Computed values

When an O atom (bonded to 2 Ga and 1 Zn; 3.38 Å from the defect) at interstitial H (charge -1; as a hydroxyl; nearest metals Ga at 2.5 Å, Zn at 2.5 Å, Ga at 2.6 Å, In at 3.0 Å and Zn at 3.4 Å) in amorphous 1:3:2 indium-gallium-zinc oxide is calculated with HSE06 on r2SCAN geometries (remark: such values missed their lab check; a learned potential made the glass; metals trap two of the electrons, and in HSE06 such forms are almost never as stable as charge +1), the quadrupole coupling C_Q of ¹⁷O is -6.67 MHz.
When the gas-phase reaction GeMe3(O2CH) → GeHMe3 + CO2 is calculated with r2SCAN-D4//PBE0-D3(BJ) (remark: not checked against measurements), the activation enthalpy at 298 K (one step) is 176.8 kJ/mol.
We ran r2SCAN on a Zn atom (bonded to 4 O; to 5 O without the defect; 1.87 Å from the defect) at an O vacancy (charge 0; the missing O was bonded to 4 Zn; nearest metals Zn at 1.6 Å, Zn at 1.7 Å, Zn at 1.8 Å, Zn at 1.9 Å and Zn at 2.7 Å) in amorphous 1:3:6 indium-gallium-zinc oxide (remark: not checked against measurements; a learned potential made the glass; with the core hole its sign may differ) and found that its initial-state Zn 1s binding-energy shift (relative to its element's mean in the defect-free film) is 0.70 eV and its initial-state Zn 1s binding-energy shift (relative to the same atom without the defect) is 0.77 eV.
When the gas-phase dissociative ionization e⁻ + BCl2(NHtBu) → BCl(NHtBu)⁺ + Cl + 2 e⁻ is calculated with PBE0-D3(BJ)//ωB97X-D3(BJ) (remark: not checked against measurements), the thermochemical threshold energy at 0 K is 11.34 eV.
We ran LDA on r2SCAN+rVV10 geometries on an isolated slab with 8 metal-atom layers built from bulk ferroelectric Pca21 HfO2 in the (101) orientation (P ∥ c, F⁻(ads) on the P+ face and H⁺(ads) on the P− face, 1 of each per 36 Å² cell) (remark: not checked against measurements; sensitive to the arrangement of H) and found that its vacuum level at the polarization's positive face minus that at its negative face is 0.83 eV.
When the dissociation of CH2CCH* into CHCCH* and H* on Si-terminated hexagonal MoSi2(10-11) is calculated with rev-vdW-DF2, the C-H distance in the transition state (breaking bond) is 1.73 Å, the magnitude of the transition state's imaginary frequency (rigid slab) is 659 cm-1, the net Bader charge on the adsorbate in the transition state is -2.71 e and the zero-point correction to the forward barrier is -0.16 eV.
We ran r2SCAN+rVV10 on wurtzite Al0.67Sc0.33N with Mg on 18.8% of the cation sites and compensating vacancies on 6.25% of the N sites (stress-free, one quasi-random Al23Sc16Mg9N45 cell) and found that its effective coordination number of Al is 3.8, its mean bond length of Al is 1.895 Å, its effective coordination number of Sc is 4.1, its mean bond length of Sc is 2.097 Å, its effective coordination number of Mg is 3.4 and its mean bond length of Mg is 2.060 Å.
When polar orthorhombic (Pca21) Hf0.5Zr0.5O2 with Ti on 6.25% of the cation sites (clamped to the polar phase's (001) plane at -2% biaxial strain, in its own lowest orientation, one quasi-random Hf15Zr15Ti2O64 cell) is calculated with PBEsol (remark: not checked against measurements), the shortest edge of the pseudocubic cell is 4.914 Å, the middle edge of the pseudocubic cell is 5.129 Å and the longest edge of the pseudocubic cell is 5.249 Å.
When the second intermediate (IM2) in the aqueous-phase, H3PO4-promoted hydrolysis of the Si-N bond of silicon nitride modeled as the cluster Si(NH2)2(OH)-NHSiH3 (3 further explicit waters, etchant at 1 mol/L, associative path; at this point: adduct) is calculated with B3LYP-D4/C-PCM, the Si-N distance (bond to the leaving group) is 1.724 Å.
We ran HSE06 ΔSCF on r2SCAN+rVV10 geometries on a surface O atom (bonded to H and Si, and to Hf of the adsorbate; level with the adsorbate-free surface's top heavy atom) beside the adsorbed product of the step O-H* + Hf(OiPr)4 → O-Hf(OiPr)3* + iPrOH on α-cristobalite SiO2(101) with 4.9 single silanols per nm² (coverage 0.61 per nm²) (remark: its lab check passed, but had no case like this; the product may have lower forms) and found that its core-level O 1s binding energy (from the vacuum level of the adsorbate-free surface, calibrated to one measured line) is 539.30 eV and its core-level O 1s binding-energy shift (relative to the substrate's own line) is 1.35 eV.
We ran r2SCAN-D4//ωB97X-D3(BJ) on the gas-phase dissociative ionization e⁻ + SiH2(NEtMe) → SiH(NEtMe) + H⁺ + 2 e⁻ (remark: not checked against measurements) and found that its thermochemical threshold energy at 0 K is 15.96 eV.
We ran LAK ΔSCF on r2SCAN geometries on an O atom (bonded to 4 Hf at 2.09 to 2.50 Å; 4.6 Å into the monoclinic HfO2(010) from the electrode's outer plane) in a stack of monoclinic HfO2(010) between TiN(001) electrodes with 3.7 more O per nm² (remark: atoms' shifts narrowly missed their lab check; one small model of the interface; the oxide's binding energies are probably too high) and found that its core-level O 1s binding energy (from the Fermi level, calibrated to one measured line) is 530.94 eV.
When antipolar Pbca-Hf0.25Zr0.75O2 with 6.25% O-site vacancies that are not charge-compensated (unstressed, disorder represented by a single Zr24Hf8O60 quasirandom cell) is calculated with PBEsol (remark: not checked against measurements), the energy relative to the polar Pca21 phase is -15.1 meV per formula unit.
We ran RPBE//rev-vdW-DF2 on the CH3CH2CH2CH2 adsorbate on Ru(10-15) (remark: the same calculation in rev-vdW-DF2 missed its lab check) and found that its formation energy (against CH4(g) and H2(g)) is 2.91 eV.
When the initial uptake of bis(ethylcyclopentadienyl)ruthenium after the inhibitor hexamethyldisilazane (100 Pa; a layer with a one-molecule gap in each cell wherever it stays, which leaves SiOCH with none) on adsorbate-free Ru(0001) against model SiOCH (methylated a-SiO2, 2.8 Si-bound CH3 and 1.4 OH per square nanometre) (at 10 Pa precursor) is calculated with transition-state theory on optB88-vdW//r2SCAN+rVV10 (no better than guessing on published processes) (remark: r2SCAN+rVV10 missed its lab check on sticking probabilities; first steps on ideal surfaces, not a film's selectivity; one patch of a glass that a learned potential made; the slab may have a lower form; this approach missed its lab check on selectivity; uptake on Ru(0001) may be too high; uptake on SiOCH may be too high), the log10 of the uptake rate on Ru(0001) over that on SiOCH (250 °C) is 14.7 and the log10 of the uptake rate on Ru(0001) over that on SiOCH (350 °C) is 12.4.
We ran r2SCAN on polar orthorhombic (Pca21) Hf0.5Zr0.5O2 with Ga on 18.8% of the cation sites and compensating vacancies on 4.69% of the O sites (stress-free, one quasi-random Hf13Zr13Ga6O61 cell, uniform polarization reversal with oxygen crossing the cation planes, through Pbcm) (remark: not checked against measurements) and found that its switching barrier is 170.9 meV per formula unit, its energy of the reversed state relative to the start, with the dopants left in place is -3.9 meV per formula unit and its spontaneous polarization (half the charge switched along c) is 85.9 μC/cm².